Relaxed structures from a DFT study of Sc on Al's site next to Si on Al's site in AlN (P63mc)

They can include metastable forms, forms that only their symmetry keeps from distorting, and reference structures, such as a clean host or a free molecule. Many lattices were held, and may come from another functional. Learned potentials proposed many of the starting structures, and made any amorphous part.

A supercell with the defect (78 Al, 80 N, 1 Sc and 1 Si atoms, charge +1), relaxed in r2SCAN:
160
Lattice="-12.4285 0 0 6.2142 -5.3817 9.9579 -1.5536 13.4542 0" pbc="T T T"
Al -12.428 1.825 0.007
Al -9.299 1.841 0.003
Al -6.218 1.799 0.002
Al -3.125 1.788 0.005
Al -7.755 4.498 0.008
Al -4.66 4.477 0.004
Al -1.562 4.496 0.003
Al -9.313 7.16 0.007
Al -6.207 7.177 0.004
Al -3.119 7.158 0.005
Al -10.84 9.832 0.001
Al -1.599 9.828 0.005
Al -7.761 9.859 0.003
Al -4.657 9.854 0.008
Al -9.271 12.55 -0.001
Si -3.152 12.542 0.001
Al -6.22 12.578 0.013
N -1.561 -0.9 1.786
N -7.762 -0.898 1.899
N -4.659 -0.893 1.901
N -9.32 1.799 1.901
N -6.214 1.792 1.899
N -3.107 1.788 1.894
N -0.003 1.792 1.895
N -10.879 4.482 1.898
N -7.764 4.487 1.908
N -4.659 4.482 1.904
N -1.555 4.485 1.9
N -9.319 7.17 1.909
N -6.21 7.177 1.905
N -3.112 7.172 1.905
N -0.003 7.18 1.897
N -10.873 9.864 1.899
N -7.764 9.865 1.905
N -4.662 9.869 1.9
N -1.56 9.868 1.895
N -10.875 -0.896 1.991
Al -10.87 0.912 2.513
Al -7.768 0.898 2.492
Al -4.666 0.901 2.497
Al -1.555 0.91 2.481
Al -9.321 3.594 2.493
Al -6.214 3.586 2.492
Al -3.106 3.589 2.49
Al -0.002 3.593 2.493
Al -10.879 6.277 2.485
Al -7.761 6.279 2.499
Al -4.664 6.275 2.5
Al -1.553 6.278 2.489
Al -9.319 8.966 2.49
Al -6.217 8.964 2.501
Al -3.11 8.962 2.493
Al 0.002 8.97 2.49
Al -1.551 11.647 2.501
Al -10.859 11.652 2.512
Al -7.768 11.658 2.496
Al -4.679 11.653 2.486
N -9.314 -1.799 4.405
N -6.211 -1.792 4.392
N -3.098 -1.784 4.372
N -0.019 -1.793 4.384
N -7.769 0.897 4.391
N -4.661 0.897 4.391
N -1.552 0.884 4.369
N 1.552 0.907 4.402
N -9.324 3.59 4.393
N -6.215 3.584 4.39
N -3.103 3.581 4.385
N -0.002 3.586 4.391
N -7.761 6.281 4.407
N -4.664 6.278 4.408
N -1.552 6.277 4.387
N 1.547 6.276 4.385
N -9.323 8.972 4.387
N -6.213 8.967 4.409
N -3.106 8.97 4.384
N -0.002 8.974 4.391
Al -7.766 -0.894 4.985
Al -4.659 -0.895 4.98
Al -1.556 -0.895 4.995
Al 1.552 -0.896 4.968
Al -9.32 1.796 4.984
Al -6.216 1.792 4.983
Al -3.105 1.789 4.977
Al -0.003 1.794 4.983
Al -7.768 4.478 4.976
Al -4.658 4.473 4.974
Al -1.555 4.484 4.978
Al 1.55 4.485 4.98
Al -9.329 7.176 4.954
Al -6.213 7.174 5.008
Al -3.101 7.177 4.973
Al -0.002 7.176 4.975
Al -7.775 9.87 4.976
Al -4.652 9.873 4.972
Al -1.557 9.866 4.981
Al 1.554 9.864 4.985
N -9.338 7.179 6.849
N -6.233 -3.585 6.878
N -3.095 -3.574 6.864
N 0.001 -3.585 6.878
N 3.11 -3.594 6.893
N -7.77 -0.893 6.881
N -4.66 -0.901 6.88
N -1.55 -0.893 6.882
N 1.552 -0.902 6.873
N -6.215 1.793 6.883
N -3.102 1.784 6.874
N -0.002 1.794 6.88
N 3.104 1.791 6.88
N -7.774 4.476 6.879
N -4.656 4.465 6.866
N -1.554 4.483 6.879
N 1.552 4.492 6.89
N -3.091 7.182 6.866
N 0.004 7.176 6.882
N -6.22 7.17 6.957
Al -7.82 6.263 7.426
Al -4.616 6.252 7.443
Al 1.553 6.286 7.446
Al -6.209 9.016 7.445
Al 3.104 8.954 7.444
Al -6.221 -1.786 7.467
Al -3.102 -1.784 7.475
Al 0.001 -1.793 7.471
Al 3.106 -1.792 7.464
Al -7.77 0.899 7.47
Al -4.66 0.897 7.468
Al -1.551 0.898 7.477
Al 1.551 0.891 7.465
Al -6.213 3.588 7.463
Al -3.101 3.575 7.468
Al -0.003 3.586 7.468
Al 3.099 3.576 7.467
Al -1.547 6.275 7.465
Al -3.105 8.972 7.465
Al -0.005 8.971 7.466
N -4.655 -4.327 9.321
N -4.514 6.197 9.318
N 4.418 6.248 9.346
N 4.659 -4.601 9.398
N -1.554 -4.486 9.368
N 1.552 -4.483 9.367
N -6.238 -1.784 9.366
N -3.093 -1.76 9.371
N 0.002 -1.795 9.371
N 3.115 -1.811 9.368
N -4.665 0.903 9.37
N -1.542 0.901 9.373
N 1.551 0.884 9.368
N 4.656 0.904 9.371
N -6.226 3.617 9.369
N -3.085 3.558 9.369
N 0.012 3.597 9.369
N 3.084 3.563 9.368
N -1.507 6.272 9.366
N 1.606 6.333 9.398
Sc -6.208 7.174 9.879
Al -4.666 -0.892 9.956
Al -6.219 1.802 9.956
